Calculated properties

r2SCAN meta-GGA gives a ZrSi₂/AlGaAs₂ (001) Schottky junction an interfacial energy of 0.08 J/m². r2SCAN meta-GGA predicts that Sc₄Au₃Ge [R3̄m] has a main component V_zz of the EFG tensor at Ge of 0.22 ×10²¹ V/m², a Ge NQCC (absolute value) of 1.03 MHz and a highest pure quadrupole resonance frequency of germanium of 0.172 MHz. r2SCAN+rVV10 gives amorphous Ga8Te71Se21 a formation energy E_f of -0.010 eV/atom. r2SCAN+SOC gives Cr3MnAs4 [P2/m] an orbital moment per Mn atom for M ∥ [1 0 −0.28] of 0.015 μ_B and an orbital moment per Mn atom for M ∥ [0.32 0 1] of 0.019 μ_B. r2SCAN+SOC gives CoPd₅P [P4/mmm] an anisotropy constant K of 0.35 MJ/m³ and a μ₀H_a of 2.6 T. r2SCAN meta-GGA gives ScIr₂Al₂ [P4/mbm] an Ir NQCC (absolute value) of 537 MHz and a highest pure quadrupole resonance frequency of iridium of 268 MHz. r2SCAN+SOC gives Cr7Se8 [C2/m] an anisotropy constant K of 0.14 MJ/m³, a magnetocrystalline anisotropy (MCA) of 0.036 meV per magnetic atom and a μ₀H_a of 0.34 T. r2SCAN+SOC gives FeAgZn2 [P4/mmm] an orbital magnetic moment of iron with spins along c of 0.054 μ_B and an orbital moment of Fe for a-axis magnetisation of 0.061 μ_B. evGW0 gives lanthanum dititanate [P2₁] (r2SCAN-optimized structure) a calculated energy band gap of 5.1 eV. In the lab, it shows a band gap of 3.8 eV (monoclinic perovskite). r2SCAN meta-GGA gives CrMnIr₂ [P4/mmm] a main component V_zz of the EFG tensor at Mn of -0.40 ×10²¹ V/m². r2SCAN with HSE06 band edges predicts that a substitutional vanadium impurity at the Hf site in LaCuHf₂N₄ [Cmcm] (atomic chemical potentials pinned by the products of host decomposition) has a formation energy in the +1 charge state with the Fermi level at the valence band maximum of 1.32 eV, a formation energy in the 0 charge state with the Fermi level at the valence band maximum of 1.94 eV and a formation energy in the -1 charge state with the Fermi level at the valence band maximum of 3.17 eV. r2SCAN meta-GGA gives Ti₂CrCoIr₂Ga₂ [P4̄m2] a main component V_zz of the EFG tensor at Co of -0.18 ×10²¹ V/m².